Simulation summary

[r²SCAN on HSE06 geometries] monoclinic HfO2 (space group P21/c), Ca on Hf's site next to F on O's site, charge 0, spin 1/2, on the O site with 3 Hf at a mean 2.08 Å, about C1 symmetry, nucleus: O with 2 Hf at 2.04 to 2.12 Å, 1 O at 2.13 Å and 1 Ca at 2.35 Å, with the most spin (remark: this charge is never the stable one; in a test radical the isotropic part was over 25% off the all-electron value): a_iso(¹⁷O) = -79.1 MHz, ¹⁷O anisotropic HFCC A_aniso (A∥ = A_iso + 2A_aniso) = -91.7 MHz
[PBEsol on HSE06 geometries] corundum (Al₂O₃), substitutional Os on the Al site, charge +3, spin 1, about C1 symmetry, nucleus: O with 1 Os at 1.83 Å and 3 Al at 1.93 to 2.17 Å, 1.83 Å from the atom with the most spin: a_iso(¹⁷O) = -0.89 MHz, ¹⁷O anisotropic HFCC A_aniso (A∥ = A_iso + 2A_aniso) = -7.99 MHz, spin density integrated over the atom's Voronoi cell = 0.120 electrons
[DFT-HSE06] monoclinic O₂Zr, substitutional C on the O site next to substitutional Mg on the Zr site, charge -1, spin 1/2, on the O site with 3 Zr at a mean 2.09 Å, about C1 symmetry, nucleus: O with 3 Zr at 2.04 to 2.13 Å, 2.81 Å from the atom with the most spin (remark: this charge is never the stable one): a_iso(¹⁷O) = -4.47 MHz, ¹⁷O anisotropic HFCC A_aniso (A∥ = A_iso + 2A_aniso) = -1.41 MHz, spin density integrated over the atom's Voronoi cell = 0.008 electrons, local s-channel spin population (PAW-sphere projection) = 0.001 electrons, local p-channel spin population (PAW-sphere projection) = 0.005 electrons